[r2SCAN+rVV10 with HSE06 band edges] 2H-MoSe2 [P63/mmc], Sb on Mo's site (remark: a charge may not be stable; this method missed its lab check): donor level (+/0) above E_v = 0.06 eV, donor level (+/0) below E_c = 1.34 eV, double acceptor level (-/2-) above E_v = 1.33 eV, double acceptor level (-/2-) below E_c = 0.07 eV
[r2SCAN+rVV10 on r2SCAN geometries] additional ruthenium atom in the amorphous Ga₂O₃ matrix, energetically preferred site of each cell, arithmetic mean over cells (remark: not checked against measurements; a learned potential made the glass; an electronic state is unsure; charge or spin leaves the guest in some cells): double donor level (2+/+) above E_v = 1.93 eV
[DD-r2SCAN] monoclinic Ga₂O₃, N–H complex (N_O–Hᵢ), global-minimum configuration found for each charge state (remark: the pair may not be bound; its two charges lie on unlike sites or axes; not checked against measurements): triple donor level (3+/2+) above E_v = 1.54 eV, pressure coefficient of the energy separation from the VBM up to the (+3/+2) level = -9 meV/GPa, shift per unit pressure of the (+3/+2) trap depth measured from the conduction band edge, E_C − E_T = 53 meV/GPa
[DD-RSH-CAM] beta-Si3N4 [P63/m], Sc on Si's site (remark: less sure for a partly filled d or f shell; a lower state may be missing; the carriers may be the host's own; a charge may not be stable; this method missed its lab check): donor level (+/0) above E_v = 0.34 eV, donor level (+/0) below E_c = 6.54 eV, transition level (-/3-) above E_v = 6.49 eV, transition level (-/3-) below E_c = 0.39 eV
[DD-r2SCAN] monoclinic HfO2 [P21/c], Te on O's site, on the O site with 4 Hf neighbours at a mean 2.20 Å, net spin 0 μB at charge +4 and 1 μB at charge +3 (remark: it has rearranged away from the named sites; one charge is never the lowest (negative U); an unsure charge correction): transition level (4+/3+) above E_v = 3.31 eV, transition level (4+/3+) below E_c = 3.27 eV
[DFT-r2SCAN] substitutional nitrogen impurity (N_O) in an amorphous oxide of In and Zn in the atomic ratio 2:1, O site originally coordinated by three In at 2.11, 2.14 and 2.16 Å and one Zn at 2.39 Å (remark: a learned potential made the glass; not checked against measurements, and a related check on crystals missed; one site in one model; in a larger cell the conduction band may take its electrons): transition level (+/-) above E_v = 1.05 eV
[r2SCAN with HSE06 band edges] tetragonal PbTiO₃, C-for-O substitution, substitutional on Wyckoff letter c (multiplicity 2), titanium coordination number 2, mean neighbour distance 1.97 Å (remark: the host's gap is unsure): transition level (4+/2-) above E_v = 1.72 eV, transition level (4+/2-) below E_c = 1.33 eV
[DD-r2SCAN] rutile GeO₂, Al-for-Ge substitution, global-minimum configuration found for each charge state (remark: not checked against measurements): acceptor level (0/-) above E_v = 0.87 eV, pressure coefficient of the energy separation from the VBM up to the (0/-1) level = -6 meV/GPa, shift per unit pressure of the (0/-1) trap depth measured from the conduction band edge, E_C − E_T = 58 meV/GPa
[G0W0 from r2SCAN + r2SCAN+rVV10 relaxation energies] AlSb, Zn in an interstitial position (remark: a lower state may be missing; spin-orbit coupling matters here, and is left out; not converged with the cell's size; not checked against measurements): donor level (+/0) above E_v = 0.70 eV
[r2SCAN+rVV10 on r2SCAN geometries] isolated Al atom dissolved in borosilicate glass (B/Si = 4/15), energetically preferred site of each cell, arithmetic mean over cells (remark: not checked against measurements; the glass is a bond-switching model): transition level (3+/+) above E_v = 1.47 eV, donor level (+/0) above E_v = 3.89 eV
[DFT-r2SCAN] interstitial oxygen in amorphous InGaZnO₄, at a site where it rests at charge 0 as a peroxide ion, with O bonded to Zn at 2.05 Å, Ga at 2.07 Å, and O bonded to Ga at 1.95 Å, Zn at 2.10 Å, In at 2.28 Å (remark: a learned potential made the glass; not checked against measurements, and a related check on crystals missed; one site in one model): transition level (0/2-) above E_v = 0.29 eV
[r2SCAN+rVV10 + SOC] S on O's site in free-standing monolayer SnO (remark: the same atoms are lower as another defect; such values missed their lab check): double donor level (2+/+) above E_v = -0.76 eV, double donor level (2+/+) below E_c = 4.17 eV, (+2/+1) charge transition level relative to the vacuum level = -6.62 eV
[DD-r2SCAN] InP, P monovacancy, total magnetic moment 0 μB for q = +3 and 1 μB for q = +2 (remark: one charge is never the lowest (negative U)): triple donor level (3+/2+) above E_v = 0.42 eV, triple donor level (3+/2+) below E_c = 1.06 eV
[DFT-HSE06] monoclinic ZrO₂, Fe-for-Zr substitution, global-minimum configuration found for each charge state (remark: the spin is unsure; not checked against measurements): acceptor level (0/-) above E_v = 0.80 eV, pressure coefficient of the energy separation from the VBM up to the (0/-1) level = 4 meV/GPa, shift per unit pressure of the (0/-1) trap depth measured from the conduction band edge, E_C − E_T = -7 meV/GPa
[r2SCAN with HSE06 band edges] cubic BAs [F-43m], interstitial F (remark: a lower state may be missing; a charge may not be stable): donor level (+/0) above E_v = 0.80 eV, donor level (+/0) below E_c = 1.03 eV, acceptor level (0/-) above E_v = 1.03 eV, acceptor level (0/-) below E_c = 0.80 eV
[dielectric-dependent range-separated hybrid r2SCAN] Re on W's site in free-standing monolayer 2H-WTe2 (remark: such values missed their lab check): donor level (+/0) above E_v = 0.98 eV, donor level (+/0) below E_c = 0.92 eV, (+1/0) charge transition level relative to the vacuum level = -4.22 eV, acceptor level (0/-) above E_v = 1.59 eV, acceptor level (0/-) below E_c = 0.31 eV, (0/-1) charge transition level relative to the vacuum level = -3.61 eV
[DFT-r2SCAN] alpha-Al2O3 [R-3c], vacancy of O, net spin 1 μB at charge -1 and 0 μB at charge -2 (remark: one charge is never the lowest (negative U); one charge would lose its carrier to a band; this method missed its lab check): double acceptor level (-/2-) above E_v = 7.17 eV, double acceptor level (-/2-) below E_c = -0.02 eV
[DFT-HSE06] GaP, H-for-P substitution (remark: a charge may not be stable): acceptor level (0/-) above E_v = 1.58 eV, acceptor level (0/-) below E_c = 0.68 eV, double acceptor level (-/2-) above E_v = 1.74 eV, double acceptor level (-/2-) below E_c = 0.52 eV
[DD-RSH-CAM] ZnO, Rh-for-Zn substitution (remark: less sure for a partly filled d or f shell; a charge may not be stable; the host's gap may be too wide): double donor level (2+/+) above E_v = 1.65 eV, double donor level (2+/+) below E_c = 2.30 eV, donor level (+/0) above E_v = 1.88 eV, donor level (+/0) below E_c = 2.06 eV
[rev-vdW-DF2] Sn on Se's site in free-standing monolayer InSe (remark: such values missed their lab check): double donor level (2+/+) above E_v = -0.69 eV, double donor level (2+/+) below E_c = 2.15 eV, (+2/+1) charge transition level relative to the vacuum level = -6.85 eV, donor level (+/0) above E_v = 0.06 eV, donor level (+/0) below E_c = 1.41 eV, (+1/0) charge transition level relative to the vacuum level = -6.10 eV
[r2SCAN with HSE06 band edges] ordered Hf₀.₅Zr₀.₅O₂ [Cmmm, orthorhombic], Cr-for-Hf substitution (remark: less sure for a partly filled d or f shell; the host's gap may be too narrow; this method missed its lab check): double acceptor level (-/2-) above E_v = 4.56 eV, double acceptor level (-/2-) below E_c = 0.74 eV
[r2SCAN+rVV10 on r2SCAN geometries] additional gallium atom in the amorphous Si₃N₄ matrix, energetically preferred site of each cell, arithmetic mean over cells (remark: not checked against measurements; a learned potential made the glass; the guest binds to a flaw of the glass in some cells; charge or spin leaves the guest in some cells): donor level (+/0) above E_v = 2.22 eV
[r2SCAN with HSE06 band edges] MgO, Rh-for-Mg substitution (remark: less sure for a partly filled d or f shell; the host's gap may be too narrow): double donor level (2+/+) above E_v = 0.92 eV, double donor level (2+/+) below E_c = 5.62 eV, donor level (+/0) above E_v = 3.86 eV, donor level (+/0) below E_c = 2.68 eV, acceptor level (0/-) above E_v = 4.56 eV, acceptor level (0/-) below E_c = 1.98 eV
[rev-vdW-DF2] Mo-substitutional Hf in freestanding ML 2H-MoTe₂ (remark: such values missed their lab check): donor level (+/0) above E_v = -0.20 eV, donor level (+/0) below E_c = 1.31 eV, (+1/0) charge transition level relative to the vacuum level = -5.28 eV, acceptor level (0/-) above E_v = 0.40 eV, acceptor level (0/-) below E_c = 0.71 eV, (0/-1) charge transition level relative to the vacuum level = -4.68 eV
[DFT-HSE06] N on O's site in amorphous In-Zn oxide (In:Zn = 1:3), at an O site originally bonded to Zn at 1.92 Å, Zn at 2.15 Å, In at 2.17 Å, In at 2.43 Å (remark: a learned potential made the glass; not checked against measurements, and a related check on crystals missed; one site in one model; includes a lasting rearrangement of the glass): transition level (+/-) above E_v = 1.32 eV
[DFT-r2SCAN] GaN, As-for-N substitution, total magnetic moment 1 μB for q = +1 and 0 μB for q = 0 (remark: this method missed its lab check): donor level (+/0) above E_v = 0.06 eV, donor level (+/0) below E_c = 2.30 eV [lab value: GaN (P63mc): defect level above the valence band 0.6 eV (for As, donor-like state, approximate value)]
[DD-r2SCAN] hexagonal La2O3 [P-3m1], Zn on La's site, net spin 2 μB at charge +1 and 1 μB at charge 0 (remark: the same atoms are lower as another defect; the host itself traps this carrier about as well): donor level (+/0) above E_v = 1.18 eV, donor level (+/0) below E_c = 4.85 eV
[r2SCAN+rVV10] S-substitutional Al in freestanding ML 2H-MoS₂ (remark: such values missed their lab check): donor level (+/0) above E_v = 0.23 eV, donor level (+/0) below E_c = 1.54 eV, (+1/0) charge transition level relative to the vacuum level = -5.93 eV, acceptor level (0/-) above E_v = 1.35 eV, acceptor level (0/-) below E_c = 0.42 eV, (0/-1) charge transition level relative to the vacuum level = -4.81 eV
[G0W0 from r2SCAN + r2SCAN relaxation energies] CaF2 [Fm-3m], interstitial As (remark: a lower state may be missing; a charge may not be stable; the host's gap may be too narrow; not converged with the cell's size; not checked against measurements): donor level (+/0) above E_v = 7.55 eV, acceptor level (0/-) above E_v = 7.60 eV
[r2SCAN+rVV10 + SOC] Sn on Se's site in free-standing monolayer SnSe (puckered) (remark: one charge is never the lowest in HSE06 (negative U); such values missed their lab check): donor level (+/0) above E_v = 0.17 eV, donor level (+/0) below E_c = 1.13 eV, (+1/0) charge transition level relative to the vacuum level = -4.48 eV
[r2SCAN+rVV10 + SOC] interstitial Se inside the layer in free-standing monolayer MoSSe (Janus 2H) (remark: the same atoms are lower as another defect; such values missed their lab check): acceptor level (0/-) above E_v = 1.85 eV, acceptor level (0/-) below E_c = -0.25 eV, (0/-1) charge transition level relative to the vacuum level = -3.96 eV
[G0W0 from r2SCAN + r2SCAN relaxation energies] normal spinel MgAl₂O₄, B-for-O substitution (remark: an unsure finite-size correction; the host's gap may be too narrow; not converged with the cell's size; not checked against measurements): transition level (5+/3+) above E_v = 3.17 eV, triple donor level (3+/2+) above E_v = 4.64 eV